DFT results

## Sr2AgZn (P4/mmm), neutral Zn vacancy, 32-atom cell
r2SCAN+SOC results
near-Fermi-level density of states (DOS, window half-width ≈ 0.4 eV): 0.743 states/eV per atom

## monoclinic TiNi2Te3 (P2_1/m)
rev-vdW-DF2 results
near-Fermi-level density of states (DOS, window half-width ≈ 0.4 eV): 0.805 states/eV per atom

## tetragonal Y2Cu4AlGe3 (P-4m2), substitutional indium on the aluminum site (In_Al), 1/4 substitution
vdW-DF results
near-Fermi-level density of states (DOS, window half-width ≈ 0.4 eV): 0.329 states/eV per atom

## orthorhombic HfTiW14 (Cmmm), neutral hafnium antisite on the tungsten site (Hf_W) (site 1 of 6), cell size N_atoms = 32
PBEsol results
near-Fermi-level density of states (DOS, window half-width ≈ 0.4 eV): 0.520 states/eV per atom

## trigonal Zr2TaSiC4 (P3m1)
r2SCAN results
near-Fermi-level density of states (DOS, window half-width ≈ 0.4 eV): 0.306 states/eV per atom

## trigonal Mg3Y3PtPd2 (P31m), substitutional zinc on the magnesium site (Zn_Mg), 1/9 substitution
PBEsol results
near-Fermi-level density of states (DOS, window half-width ≈ 0.4 eV): 0.710 states/eV per atom

## A15 Nb3Sn (Pm-3n), La substituting for Nb, 1 in 24
LDA results
near-Fermi-level density of states (DOS, window half-width ≈ 0.4 eV): 1.128 states/eV per atom

## SnSi3C2Ge2 (P3m1), neutral Ge-on-Si antisite (site 1 of 6), 48-atom cell
GFN1-xTB (tight binding) results
near-Fermi-level density of states (DOS, window half-width ≈ 0.4 eV): 0.097 states/eV per atom

## trigonal Mg4Rh2Ag3 (P-3m1), neutral rhodium monovacancy (V_Rh), cell size N_atoms = 36
PBEsol results
near-Fermi-level density of states (DOS, window half-width ≈ 0.4 eV): 0.337 states/eV per atom

## Pd9In2Sb (P4/mmm), Zn substituting for In, 1 in 8
r2SCAN results
near-Fermi-level density of states (DOS, window half-width ≈ 0.4 eV): 0.587 states/eV per atom

## hexagonal Y5Si3 (P6_3/mcm)
r2SCAN-L results
near-Fermi-level density of states (DOS, window half-width ≈ 0.4 eV): 0.600 states/eV per atom

## tetragonal Nb5Se4 (I4/m), substitutional hafnium on the niobium site (Hf_Nb) (12-fold site), 1/15 substitution
HSE06 results
near-Fermi-level density of states (DOS, window half-width ≈ 0.4 eV): 0.408 states/eV per atom